DFT results

When Ni₆PGaSn (P6̄) is calculated with r2SCAN meta-GGA (remark: doubtful: it includes the strain energy of another functional's geometry), the energy relative to the composition-weighted average of Ni$_{6}$PSn$_{2}$ and Ni$_{6}$PGa$_{2}$ in their P$\bar{6}$2m forms is -0.568 meV per atom.